Calculations on cobalt monogermanide (CoGe) (space group P6/mmm, #191) with r2SCAN yield a plasma frequency of 5.13 eV, a rms Fermi velocity of 6.49 ×10⁵ m/s, a resistivity times mean free path of 12.4 ×10⁻¹⁶ Ω m², a lowest plasma frequency of 2.31 eV, a highest plasma frequency of 8.26 eV and a resistivity times mean free path along best axis of 4.98 ×10⁻¹⁶ Ω m².